Computed values

compound & space group & theory & isotropic aggregate VP [km/s] & transverse wave speed cT in a polycrystalline solid [km/s] & Debye temperature from elastic constants [K] & measured \\
\hline
orthorhombic ordered TiGa0.5Al1.5 & Cmmm & DFT-PBEsol & 7.144 & 4.327 & 572.0 & - \\
cubic CaPdTe & F-43m & PET-OMat-S (machine-learned potential) & 3.932 & 2.041 & 232.6 & - \\
triclinic MgBe3P2N6 & P1 & DFT-r2SCAN & 11.34 & 6.859 & 1106 & - \\
monoclinic PbSn2ZnSeS3 & Cm & DFT-PBEsol & 3.282 & 1.830 & 208.9 & - \\
orthorhombic Mg2InHf3Ir6 & Immm & DFT-PBEsol & 4.580 & 2.432 & 320.3 & - \\
monoclinic NbTa2VC2 & Pm & DFT-PBEsol & 5.959 & 3.209 & 453.9 & - \\
cubic ordered Hf0.5Ti0.5Fe2 & F-43m & SevenNet-0 (machine-learned potential) & 4.949 & 2.398 & 335.5 & - \\
MgTiIrAl & F-43m & PET-OMAD-S (machine-learned potential) & 5.300 & 2.704 & 366.1 & - \\
zinc-blende MgSe & - & DFT-r2SCAN & 4.765 & 2.341 & 263.6 & - \\
cubic RbKSe & F-43m & PET-OMat-S (machine-learned potential) & 2.940 & 1.572 & 150.5 & - \\
cubic Sr4H5F3 & P-43m & DFT-PBEsol & 5.031 & 2.898 & 379.6 & - \\
monoclinic InGa4AlNP5 & Cm & DFT-PBEsol & 6.090 & 3.450 & 426.0 & - \\
orthorhombic Pd4Si & Cmmm & DFT-PBEsol & 5.151 & 2.449 & 333.7 & - \\
cubic Ag2Sb & Fm-3m & SevenNet-l3i5 (machine-learned potential) & 2.970 & 0.710 & 83.84 & - \\
orthorhombic SrNiRuSiGe & C222_1 & DFT-HSE06 & 5.129 & 3.161 & 397.4 & - \\
Ba2ZrPtO6 & Fm-3m & PET-OMat-S (machine-learned potential) & 5.933 & 3.319 & 454.0 & - \\
triclinic Rb3Cr3Se2S4 & P1 & DFT-PBEsol & 4.702 & 2.683 & 317.8 & - \\
orthorhombic Nb3MoRu2 & Cmmm & DFT-PBEsol & 6.050 & 3.002 & 400.5 & - \\
cubic RhCo7 & Fm-3m & PET-OMat-S (machine-learned potential) & 5.496 & 3.082 & 453.5 & - \\
orthorhombic YZn2GaAl & Imm2 & DFT-PBEsol & 5.287 & 3.119 & 395.2 & - \\
monoclinic MgZn2C3N6 & C2/m & DFT-PBEsol & 6.576 & 2.885 & 441.5 & - \\
cubic TiTaWGa & F-43m & PET-MAD-S 1.6 (machine-learned potential) & 4.392 & 2.061 & 273.3 & - \\
InAl2GaO6 & Cm & DFT-PBEsol & 6.988 & 3.626 & 546.3 & - \\
cubic ZrPtNi4 & F-43m & EAM (force field) & 4.995 & 2.481 & 355.5 & - \\
cubic Hf3TaP & Pm-3m & MACE-MPA-0 (machine-learned potential) & 4.007 & 1.651 & 200.5 & - \\
cubic Au6MgAl & Fm-3m & EAM (force field) & 3.417 & 1.337 & 174.6 & - \\
antifluorite Mg2Ge & - & DFT-r2SCAN & 6.276 & 3.997 & 471.3 & Debye temperature = 363 K \\
cubic LiVPtZn & F-43m & PET-OMat-S (machine-learned potential) & 4.882 & 2.442 & 341.9 & - \\
orthorhombic PbGe5SiC & Pmm2 & DFT-PBEsol & 4.568 & 2.628 & 315.4 & - \\
cubic ScHfRuPt & F-43m & MACE-MPA-0 (machine-learned potential) & 4.314 & 1.914 & 248.8 & - \\
monoclinic ordered GaAs0.5P0.5 & Cm & PET-OMAD-S (machine-learned potential) & 5.100 & 2.918 & 347.9 & - \\
tetragonal FeNi4 & I4/m & DFT-r2SCAN & 6.137 & 3.259 & 490.7 & - \\